According to PBEsol, Ni_i diffusion in monoclinic hafnium oxide (path: the lowest for long-range travel within one plane, charge 0) (remark: not checked against measurements) has a migration barrier of 1.88 eV, a migration volume (positive if pressure raises the barrier) of 7.8 Å³, a slope of the migration barrier with tensile biaxial strain in the (001) plane of -118 meV/% and a slope of the migration barrier with tensile strain under uniaxial stress along [100] of -64 meV/%.
According to PBEsol on r²SCAN geometries, Ni_i diffusion in TiAlN2 (I41/amd) (atomically ordered alloy) (remark: not checked against measurements) has a migration barrier (along [100]) of 1.25 eV, a migration barrier (in all three dimensions) of 1.26 eV and a solution energy at the highest saddle (against bulk Ni) of 7.24 eV.
According to RPBE on r²SCAN geometries, Ni migration by the interstitial mechanism in Ti2N (P42/mnm) (remark: not checked against measurements) has a migration barrier (along [001]) of 0.49 eV, a migration barrier (in all three dimensions) of 2.63 eV and a solution energy at the highest saddle (against bulk Ni) of 2.97 eV.
According to PBEsol, an Al vacancy in PdAl (P213) (remark: the same calculation in r2SCAN missed its lab check on diffusion in compounds) has a migration barrier of 1.03 eV and an activation energy of diffusion, formation plus migration (stoichiometric crystal at 300 °C) of 2.98 eV.
According to PBEsol, Mn_i diffusion in silicon (path: the lowest for long-range travel, charge +1) has a migration barrier of 0.69 eV.
At the RPBE level, the Ir vacancy on fcc Ir(210) (ideal cut) (remark: the same calculation in r2SCAN missed its lab check on pure metals' adatoms; this ideal face wouldn't be stable in equilibrium) shows a migration barrier (along [001]) of 1.27 eV and a migration barrier (across [001]) of 1.32 eV.
According to r2SCAN, the Ti vacancy on Si-terminated C49 TiSi2(021) (bulk-truncated surface) (remark: this method missed its lab check on pure metals' adatoms; its lowest form is Si vacancy plus Ti vacancy plus Si adatom; a lower path may exist; another, rearranged cut of this plane is lower; this ideal face wouldn't be stable in equilibrium) has a migration barrier (along [100]) of 2.59 eV, an activation energy of diffusion, formation plus migration (along [100], stoichiometric crystal at 300 °C) of 3.21 eV, a migration barrier counted from the lowest metastable state on its path (along [100]) of 1.93 eV, a saddle-point energy relative to the unreconstructed defect (along [100]) of 1.97 eV, a migration barrier (across [100]) of 3.17 eV and an activation energy of diffusion, formation plus migration (across [100], stoichiometric crystal at 300 °C) of 3.79 eV.
At the r2SCAN level, Al_Zr–V_Zr defect complex in ZrAl (Cmcm) (remark: this method missed its lab check on diffusion in compounds; its lowest form is Al vacancy plus 2 × Al on Zr's site; uses lower magnetic states in which it wasn't relaxed) shows a migration barrier (along a) of 1.81 eV, an activation energy of diffusion, formation plus migration (along a, stoichiometric crystal at 300 °C) of 5.82 eV, a migration barrier counted from the lowest metastable state on its path (along a) of 1.57 eV, a saddle-point energy relative to the unreconstructed defect (along a) of 1.71 eV, a migration barrier (along c) of 1.70 eV and an activation energy of diffusion, formation plus migration (along c, stoichiometric crystal at 300 °C) of 5.70 eV.
According to r2SCAN, vacancy-mediated Cu diffusion in nickel monoaluminide (Pm-3m) (occupying the Ni lattice site, associated with a missing Ni atom) (remark: not checked against measurements; an upper bound; activation energies built on it missed their lab check) has a migration barrier (in all three dimensions) of 2.85 eV and a top of the highest hop in which the guest moves (above the lowest guest-vacancy pair) of 1.99 eV.
At the PBEsol level, diffusion of Nb-site W via Nb vacancies in niobium (path: the lowest for long-range travel) (remark: an unconfirmed saddle) shows a migration barrier of 1.30 eV.
At the HSE06 level, Sn migration by the interstitial mechanism in 4H-SiC (P63mc) (path: the lowest for long-range travel within one plane, charge +2) (remark: not checked against measurements) shows a migration barrier of 3.78 eV.
According to r2SCAN, diffusion of Zr-site Sn via Zr vacancies in monoclinic zirconia (P21/c) (path: the lowest for long-range travel along one line, charge -4) (remark: not checked against measurements) has a migration barrier of 2.38 eV.
According to r2SCAN, diffusion of the Si vacancy along the (103)[010] symmetric tilt grain boundary in C11b WSi2 (remark: not checked against measurements) has a migration barrier (along [010]) of 1.18 eV, a migration barrier (along [-301]) of 1.72 eV, a migration barrier in the easiest direction minus the bulk's of 0.50 eV and a migration barrier in the easiest direction minus the bulk's, plus the segregation energy of -1.22 eV.
At the r2SCAN level, vacancy-mediated Si diffusion in titanium trialuminide (I4/mmm) (occupying the Al lattice site, associated with a missing Al atom) (remark: not checked against measurements; an upper bound; activation energies built on it missed their lab check) shows a migration barrier (within the (001) plane) of 1.11 eV, a upper bound on the migration barrier (in all three dimensions) of 1.33 eV and a top of the highest hop in which the guest moves (above the lowest guest-vacancy pair) of 1.06 eV.
According to PBEsol, the V atom adsorbed on Si-terminated C40-VSi2(10-10) (surface reconstructed within the as-cleaved cell, lowest-energy structure found) (remark: the same calculation in r2SCAN missed its lab check on pure metals' adatoms; its lowest form is Si vacancy plus Si adatom plus V adatom; a lower path may exist; uses lower magnetic states in which it wasn't relaxed; this form of the face wouldn't be stable in equilibrium; the path runs obliquely to this direction) has a migration barrier (along [010]) of 1.86 eV, an activation energy of diffusion, formation plus migration (along [010], stoichiometric crystal at 300 °C) of 2.58 eV, a saddle-point energy relative to the unreconstructed defect (along [010]) of 1.58 eV, a migration barrier (across [010]) of 1.86 eV, an activation energy of diffusion, formation plus migration (across [010], stoichiometric crystal at 300 °C) of 2.58 eV and a saddle-point energy relative to the unreconstructed defect (across [010]) of 1.58 eV.
According to r2SCAN, vacancy-mediated Ag diffusion in ruthenium aluminide (Pm-3m) (occupying the Al lattice site, associated with a missing Al atom) (remark: not checked against measurements; a structure wasn't relaxed in its final electronic state; a lower, disordered structure isn't counted; an upper bound; activation energies built on it missed their lab check) has a migration barrier (in all three dimensions) of 3.41 eV and a top of the highest hop in which the guest moves (above the lowest guest-vacancy pair) of 0.83 eV.